Simulation summary

With a mean-field microkinetic model on r2SCAN+rVV10//rev-vdW-DF2 (worse than guessing on published processes), we obtain for Ti(C6H6)2/SiH3N(CH3)2 thermal ALD of TiSi2 on Si/Ti-terminated C54-TiSi2(131) (a < b < c axes) (doses: 10 Pa for 2 s then 100 Pa for 10 s, with 5 s purges) (remark: this model missed its lab check; the model has no sink for the precursor's carbon, so any that stays limits growth; saturation is unsure, as dense layers rebuild the surface; no growth of TiSi2, with solid Si3N4 favoured; that may be false, as this functional puts deposition too far uphill) a net Si loading per cycle at T = 100 °C of 0.00 atoms/nm² and a net Ti loading per cycle at T = 100 °C of 0.00 atoms/nm².
With r2SCAN, we obtain for Ru diffusion along the coincidence interface of Ir(111) with Ti-terminated TiN(111) (matched at 16:13 surface cells, rotated by 13.9°, TiN strained by 0.8% and 0.8%) (remark: this method missed its lab check; an idealized interface; metastable, as the host can rebuild around the defect) a diffusion activation energy along [-101], including any defect formation of 4.07 eV and a diffusion activation energy along [1-21], including any defect formation of 4.07 eV.
With HSE06 on r2SCAN geometries, we obtain for the recoil ejection of Br from the surface of HBr-modified Ge(100) (3.1 HBr nm⁻² added to the bare p(2×2) buckled-dimer surface) (topmost Br, bonded to 1 surface Ge atom, initial velocity along the outward normal, 1.28 nm² supercell, T = 0 K) (remark: the same calculation in r2SCAN missed its lab check on differences between elements' cohesive energies) an unrelaxed binding energy of Br (cost of removal as a neutral atom, all atoms fixed) of 3.22 eV.
Calculations on the gas-phase silylation MoCp2Cl2 + SiH4 → Mo(SiH3)CpCl2 + CpH with ωB97X-D3(BJ) yield a S(products) − S(reactants) at 298 K and 1 bar of 57.7 J/(mol K) and a ZPE correction to ΔH_rxn of 1.0 kJ mol⁻¹.